Calculations on Ga-site Au in wurtzite GaN (net spin 3 μB at charge +1 and 2 μB at charge 0) with r²SCAN (remark: this method missed its lab check) yield a (+1/0) CTL above the VBM of 0.46 eV and a (+1/0) CTL below the CBM of 1.91 eV.
With HSE06 on r²SCAN geometries, we obtain for an O atom (bonded to 2 In, 1 Ga and 1 Zn; 2.02 Å from the defect) at interstitial H (charge -1; as a hydroxyl; nearest metals Ga at 2.4 Å, Zn at 2.5 Å, Ga at 2.6 Å, Zn at 2.6 Å and Zn at 3.0 Å) in a-InGaZnO4 (low density, 5.24 g/cc) (remark: such values missed their lab check; a learned potential made the glass; metals trap two of the electrons, and in HSE06 such forms are almost never as stable as charge +1; includes a lasting rearrangement of the glass) an oxygen-17 quadrupolar coupling C_Q of -3.29 MHz.
Calculations on the barium–platinum neutral-atom pair in isolation (lowest electronic state found, relative to the separate atoms) with scalar-relativistic CCSD(T) (remark: not checked against measurements; lacks spin-orbit coupling, which matters here) yield an E_int at R = 2 Å of -1.662 eV and an E_int at R = 2.2 Å of -3.830 eV.
With LAK + Landauer transport, we obtain for O at the Σ5 (210)[001] symmetric tilt grain boundary of Rh (fcc) (interstitial, 3.1 solute atoms per nm²) (remark: the same calculation in r2SCAN missed its lab check on pure metals' clean boundaries; may not be converged) an increase in resistance-area product over the clean boundary of 0.123 fΩ m², an areal resistance of 0.425 fΩ m², a mean electron reflection probability of 50.2 % and a Landauer conductance per unit area of 1.181 ×10¹⁵ S/m².
Calculations on RuF5 adsorbed on Ru/Si-terminated CsCl-type RuSi(110) with detailed balance with unit sticking on RPBE//rev-vdW-DF2 (remark: the same calculation in rev-vdW-DF2 missed its lab check on binding energies; some starts fell apart, so it may be short-lived) yield a log10 of the desorption rate constant in s⁻¹ at 200 °C of -17.0, a log10 of the desorption rate constant in s⁻¹ at 300 °C of -11.2 and a log10 of the desorption rate constant in s⁻¹ at 400 °C of -7.3.
Calculations on HfO2:Al,Nb (6.25 and 6.25 cat%, respectively) in the monoclinic P21/c phase (clamped to the polar phase's (001) plane at 0% biaxial strain, in its own lowest orientation, one quasi-random Hf28Al2Nb2O64 cell) with GGA-PBEsol (remark: not checked against measurements) yield a pseudocubic short-axis length of 4.980 Å, an intermediate pseudocubic lattice constant of 5.230 Å and a pseudocubic long-axis length of 5.231 Å.
Calculations on N-site C in h-BN (P63/mmc) (at the measured lattice, charge 0, spin 1/2, about D3h symmetry, nucleus: B with 3 N at 1.45 Å, 3.32 Å from the atom with the most spin, mean of 2 alike) with HSE06 yield a boron-11 quadrupole coupling constant (QCC) of 3.72 MHz, an EFG asymmetry (Vxx − Vyy)/Vzz of 0.00 and a spin-up minus spin-down electron count in the atom's Voronoi cell of 0.004 electrons.
Calculations on B on Se's site in free-standing monolayer 1T-PtSe2 with HSE06 (remark: depends on the cell's size; a hybrid suits the metal reservoir poorly; not checked against measurements) yield a formation energy when neutral (from α-B and solid Se) of 2.48 eV.